First-principles data

With r2SCAN meta-GGA, we obtain for an O atom (bonded to 1 In and 2 Ga; 3.80 Å from the defect) at interstitial H (charge -1; as a hydroxyl; nearest metals Zn at 2.1 Å, Zn at 2.3 Å, Ga at 2.3 Å, In at 2.7 Å and In at 3.0 Å) in a-In–Ga–Zn–O with cation ratio In:Ga:Zn = 2:1:1 (remark: such values missed their lab check; a learned potential made the glass; it may ionize in a larger cell; metals trap two of the electrons, and in HSE06 such forms are almost never as stable as charge +1) a quadrupole coupling C_Q of ¹⁷O of 5.76 MHz and a field-gradient asymmetry η of 0.79. Calculations on an O atom (neighbours Zn at 1.93 Å (which has 4 O), Zn at 1.95 Å (3 O), In at 2.01 Å (5 O); 2.89 Å from the defect) at an O vacancy holding one H (charge +1; as H on metal; the missing O was bonded to 4 Zn; nearest metals Zn at 1.8 Å, Zn at 1.8 Å, Zn at 2.4 Å, Zn at 2.9 Å and Zn at 3.1 Å) in amorphous InZnO_x (In/Zn = 1/5) with r2SCAN meta-GGA (remark: such values missed their lab check; a learned potential made the glass; the sign means little, as η is near 1) yield a quadrupole coupling C_Q of ¹⁷O of 4.04 MHz and a field-gradient asymmetry η of 0.95. Calculations on an O atom (bonded to 2 In, 1 Ga and 1 Zn; 2.99 Å from the defect) at an O vacancy holding two H (charge +2; as one H on metal and a hydroxyl; the missing O was bonded to 1 In, 1 Ga and 1 Zn; nearest metals Ga at 1.8 Å, In at 2.4 Å, Zn at 2.5 Å, Zn at 3.0 Å and Ga at 3.6 Å) in non-crystalline InGaZnO4 with r2SCAN meta-GGA (remark: such values missed their lab check; a learned potential made the glass) yield a quadrupole coupling C_Q of ¹⁷O of -2.06 MHz and a field-gradient asymmetry η of 0.15. With r2SCAN meta-GGA, we obtain for an O atom (bonded to 3 In and 1 Ga; 2.91 Å from the defect) (the lower in coupling of 2 such) at an O vacancy holding one H (charge +1; as H on metal; the missing O was bonded to 3 In and 1 Ga; nearest metals In at 2.0 Å, In at 2.2 Å, In at 2.3 Å, Ga at 2.9 Å and In at 3.7 Å) in amorphous InGaO_x (In/Ga = 3/1) (remark: such values missed their lab check; a learned potential made the glass) a quadrupole coupling C_Q of ¹⁷O of 2.57 MHz and a field-gradient asymmetry η of 0.73. With r2SCAN meta-GGA, we obtain for an O atom (bonded to 2 In and 1 Zn; to 2 In, 1 Ga and 1 Zn without the defect; 1.69 Å from the defect) at an O vacancy (charge +2; the missing O was bonded to 2 In and 2 Zn; nearest metals Zn at 1.9 Å, In at 2.2 Å, In at 2.3 Å, Zn at 2.5 Å and In at 3.6 Å) in a-In–Ga–Zn–O with cation ratio In:Ga:Zn = 3:1:2 (remark: such values missed their lab check; a learned potential made the glass) a quadrupole coupling C_Q of ¹⁷O of -1.84 MHz and a field-gradient asymmetry η of 0.41. Calculations on an O atom (bonded to 1 Ga and 2 Zn; 2.93 Å from the defect) at an O vacancy holding one H (charge -1; as H on metal; the missing O was bonded to 4 Zn; nearest metals Zn at 1.6 Å, Zn at 1.8 Å, Zn at 1.9 Å, Zn at 2.1 Å and Zn at 2.9 Å) in amorphous GaZnO_x (Ga/Zn = 1/2) with r2SCAN meta-GGA (remark: such values missed their lab check; a learned potential made the glass; it may ionize in a larger cell; metals trap two of the electrons, and in HSE06 such forms are almost never as stable as charge +1) yield a quadrupole coupling C_Q of ¹⁷O of 5.42 MHz and a field-gradient asymmetry η of 0.73. Calculations on an O atom (bonded to 4 In at 2.05 to 2.31 Å) in amorphous In2O3 (defect-free, quenched sample 3) with HSE06 on r2SCAN geometries (remark: such values missed their lab check; a learned potential made the glass) yield a quadrupole coupling C_Q of ¹⁷O of 2.50 MHz. Calculations on an O atom (bonded to 3 In and 1 Zn; 3.36 Å from the defect) at an O vacancy (charge 0; the missing O was bonded to 2 In, 1 Ga and 1 Zn; nearest metals In at 1.6 Å, In at 2.0 Å, Zn at 2.5 Å, Ga at 2.8 Å and Zn at 3.6 Å) in amorphous In-Ga-Zn oxide (In:Ga:Zn = 5:1:3) with HSE06 on r2SCAN geometries (remark: such values missed their lab check; a learned potential made the glass) yield a quadrupole coupling C_Q of ¹⁷O of 1.45 MHz. Calculations on an O atom (bonded to 1 In, 1 Ga and 1 Zn at 1.80 to 2.12 Å) in a-In–Ga–Zn–O with cation ratio In:Ga:Zn = 4:2:3 (sample 6, generated by quenching, no defect introduced) with r2SCAN meta-GGA (remark: such values missed their lab check; a learned potential made the glass) yield a quadrupole coupling C_Q of ¹⁷O of 3.84 MHz and a field-gradient asymmetry η of 0.55. With LAK on r2SCAN geometries, we obtain for an O atom (bonded to 3 Ga; 2.93 Å from the defect) at interstitial H (charge +1; as a hydroxyl; nearest metals Ga at 2.3 Å, Ga at 2.6 Å, Ga at 2.7 Å, Ga at 2.8 Å and Ga at 2.9 Å) in non-crystalline Ga2O3 (remark: such values missed their lab check; a learned potential made the glass; includes a lasting rearrangement of the glass; the sign means little, as η is near 1) a quadrupole coupling C_Q of ¹⁷O of -4.83 MHz. Calculations on an O atom (bonded to 3 In and 1 Zn; 2.80 Å from the defect) at an O vacancy holding one H (charge +1; as H on metal; the missing O was bonded to 2 In and 1 Zn; nearest metals Zn at 1.8 Å, In at 2.0 Å, In at 2.3 Å, In at 3.3 Å and Zn at 3.5 Å) in amorphous In-Ga-Zn oxide (In:Ga:Zn = 2:1:3) with r2SCAN meta-GGA (remark: such values missed their lab check; a learned potential made the glass) yield a quadrupole coupling C_Q of ¹⁷O of 1.82 MHz and a field-gradient asymmetry η of 0.52. Calculations on an O atom (bonded to 2 In and 1 Ga at 1.98 to 2.10 Å) in a-In–Ga–Zn–O with cation ratio In:Ga:Zn = 2:2:1 (sample 2, generated by quenching, no defect introduced) with r2SCAN with semicore states (remark: such values missed their lab check; a learned potential made the glass) yield a quadrupole coupling C_Q of ¹⁷O of 5.70 MHz. With HSE06 on r2SCAN geometries, we obtain for an O atom (bonded to 1 In and 2 Ga; 2.69 Å from the defect) at interstitial H (charge -1; as a hydroxyl; nearest metals Ga at 2.4 Å, In at 2.4 Å, Ga at 2.6 Å, Ga at 2.7 Å and Ga at 3.3 Å) in a-In–Ga–Zn–O with cation ratio In:Ga:Zn = 1:4:1 (remark: such values missed their lab check; a learned potential made the glass; metals trap two of the electrons, and in HSE06 such forms are almost never as stable as charge +1; includes a lasting rearrangement of the glass) a quadrupole coupling C_Q of ¹⁷O of -2.94 MHz. With LAK on r2SCAN geometries, we obtain for an O atom (bonded to 3 In and 1 Zn; to 2 In and 2 Zn without the defect; 2.75 Å from the defect) at interstitial H (charge -1; as H on metal; nearest metals In at 1.8 Å, In at 2.0 Å, In at 2.9 Å, Zn at 3.0 Å and Zn at 3.0 Å) in a-In–Ga–Zn–O with cation ratio In:Ga:Zn = 1:1:2 (remark: such values missed their lab check; a learned potential made the glass; usually not the lowest form at this charge; includes a lasting rearrangement of the glass) a quadrupole coupling C_Q of ¹⁷O of -2.79 MHz. With HSE06 on r2SCAN geometries, we obtain for an O atom (bonded to 3 In at 2.07 to 2.23 Å) in a-In–Ga–Zn–O with cation ratio In:Ga:Zn = 4:1:1 (sample 2, generated by quenching, no defect introduced) (remark: such values missed their lab check; a learned potential made the glass) a quadrupole coupling C_Q of ¹⁷O of 5.18 MHz. With r2SCAN meta-GGA, we obtain for an O atom (bonded to 1 In and 3 Ga; 2.59 Å from the defect) at interstitial H (charge -1; as H on metal; nearest metals Ga at 1.7 Å, In at 2.0 Å, Ga at 3.1 Å, Ga at 3.2 Å and Ga at 3.2 Å) in amorphous InGaO_x (In/Ga = 1/5) (remark: such values missed their lab check; a learned potential made the glass; usually not the lowest form at this charge; includes a lasting rearrangement of the glass; the sign means little, as η is near 1) a quadrupole coupling C_Q of ¹⁷O of 1.63 MHz and a field-gradient asymmetry η of 0.97. With HSE06 on r2SCAN geometries, we obtain for an O atom (bonded to 3 In and 1 Ga; 3.45 Å from the defect) at interstitial H (charge +1; as a hydroxyl; nearest metals Ga at 2.4 Å, In at 2.6 Å, Ga at 2.9 Å, In at 3.0 Å and In at 3.2 Å) in amorphous InGaO_x (In/Ga = 1/1) (remark: such values missed their lab check; a learned potential made the glass) a quadrupole coupling C_Q of ¹⁷O of -2.40 MHz. With r2SCAN meta-GGA, we obtain for an O atom (bonded to 2 Ga and 1 Zn; 3.31 Å from the defect) at an O vacancy (charge +2; the missing O was bonded to 1 Ga and 3 Zn; nearest metals Zn at 2.0 Å, Zn at 2.5 Å, Zn at 2.7 Å, Ga at 2.8 Å and Ga at 3.1 Å) in a-In–Ga–Zn–O with cation ratio In:Ga:Zn = 1:3:6 (remark: such values missed their lab check; a learned potential made the glass; includes a lasting rearrangement of the glass; the sign means little, as η is near 1) a quadrupole coupling C_Q of ¹⁷O of -5.74 MHz and a field-gradient asymmetry η of 0.94. Calculations on an O atom (bonded to 1 Ga and 2 Zn at 1.82 to 1.94 Å) in amorphous GaZnO_x (Ga/Zn = 2/1) (sample 1, generated by quenching, no defect introduced) with HSE06 on r2SCAN geometries (remark: such values missed their lab check; a learned potential made the glass) yield a quadrupole coupling C_Q of ¹⁷O of 4.61 MHz. Calculations on an O atom (bonded to 2 In and 2 Ga; 3.28 Å from the defect) at interstitial H (charge -1; as a hydroxyl; nearest metals Ga at 2.4 Å, In at 2.5 Å, In at 2.8 Å, Ga at 2.9 Å and Ga at 3.0 Å) in amorphous In-Ga oxide (In:Ga = 1:2) with LAK on r2SCAN geometries (remark: such values missed their lab check; a learned potential made the glass; it may ionize in a larger cell; metals trap two of the electrons, and in HSE06 such forms are almost never as stable as charge +1) yield a quadrupole coupling C_Q of ¹⁷O of 1.52 MHz. Calculations on an O atom (bonded to 5 Zn at 2.02 to 2.26 Å) in amorphous InZnO_x (In/Zn = 1/2) (sample 2, generated by quenching, no defect introduced) with r2SCAN with semicore states (remark: such values missed their lab check; a learned potential made the glass) yield a quadrupole coupling C_Q of ¹⁷O of 1.97 MHz. Calculations on an O atom (bonded to 1 In and 2 Ga; 3.16 Å from the defect) at interstitial H (charge +1; as a hydroxyl; nearest metals Ga at 2.3 Å, Zn at 2.4 Å, Zn at 2.7 Å, Zn at 2.7 Å and Ga at 3.2 Å) in a-In–Ga–Zn–O with cation ratio In:Ga:Zn = 1:3:2 with LAK on r2SCAN geometries (remark: such values missed their lab check; a learned potential made the glass) yield a quadrupole coupling C_Q of ¹⁷O of 4.47 MHz. Calculations on an O atom (bonded to 1 Ga and 3 Zn; 3.87 Å from the defect) at interstitial H (charge -1; as H on metal; nearest metals Zn at 1.7 Å, Zn at 1.8 Å, Ga at 2.5 Å, Zn at 3.1 Å and Ga at 3.3 Å) in amorphous GaZnO_x (Ga/Zn = 1/1) with HSE06 on r2SCAN geometries (remark: such values missed their lab check; a learned potential made the glass; usually not the lowest form at this charge) yield a quadrupole coupling C_Q of ¹⁷O of -3.38 MHz. With LAK on r2SCAN geometries, we obtain for an O atom (bonded to 2 In and 2 Ga; 2.43 Å from the defect) at an O vacancy (charge 0; the missing O was bonded to 1 In and 2 Ga; nearest metals Ga at 1.2 Å, In at 1.9 Å, Ga at 2.1 Å, Ga at 3.3 Å and Zn at 3.4 Å) in a-In–Ga–Zn–O with cation ratio In:Ga:Zn = 2:1:2 (remark: such values missed their lab check; a learned potential made the glass; it may ionize in a larger cell) a quadrupole coupling C_Q of ¹⁷O of -3.30 MHz. With r2SCAN meta-GGA, we obtain for an O atom (bonded to 5 Zn; 3.12 Å from the defect) at interstitial H (charge +1; as a hydroxyl; nearest metals Zn at 2.4 Å, Zn at 2.5 Å, Zn at 2.5 Å, Zn at 2.6 Å and Zn at 2.6 Å) in amorphous GaZnO_x (Ga/Zn = 1/5) (remark: such values missed their lab check; a learned potential made the glass) a quadrupole coupling C_Q of ¹⁷O of -2.04 MHz and a field-gradient asymmetry η of 0.69. With LAK on r2SCAN geometries, we obtain for an O atom (bonded to 3 In and 1 Zn; 3.02 Å from the defect) at interstitial H (charge -1; as a hydroxyl; nearest metals In at 2.6 Å, In at 2.7 Å, In at 2.7 Å, In at 2.8 Å and In at 2.9 Å) in a-In–Ga–Zn–O with cation ratio In:Ga:Zn = 10:1:1 (remark: such values missed their lab check; a learned potential made the glass; it may ionize in a larger cell; metals trap two of the electrons, and in HSE06 such forms are almost never as stable as charge +1) a quadrupole coupling C_Q of ¹⁷O of -2.70 MHz. With r2SCAN meta-GGA, we obtain for an O atom (bonded to 3 In and 1 Zn; to 3 In without the defect; 3.20 Å from the defect) at interstitial H (charge -1; as a hydroxyl; nearest metals Zn at 2.4 Å, Zn at 2.5 Å, In at 2.5 Å, Zn at 2.5 Å and In at 2.9 Å) in a-In–Ga–Zn–O with cation ratio In:Ga:Zn = 5:1:6 (remark: such values missed their lab check; a learned potential made the glass; metals trap two of the electrons, and in HSE06 such forms are almost never as stable as charge +1; includes a lasting rearrangement of the glass; the sign means little, as η is near 1) a quadrupole coupling C_Q of ¹⁷O of 2.90 MHz and a field-gradient asymmetry η of 0.92. Calculations on an O atom (bonded to 3 In and 1 Zn; 3.76 Å from the defect) at interstitial H (charge -1; as H on metal; nearest metals In at 1.8 Å, Zn at 2.3 Å, Zn at 2.6 Å, Zn at 2.7 Å and In at 3.2 Å) in amorphous In-Zn oxide (In:Zn = 1:1) with LAK on r2SCAN geometries (remark: such values missed their lab check; a learned potential made the glass; usually not the lowest form at this charge) yield a quadrupole coupling C_Q of ¹⁷O of 3.61 MHz.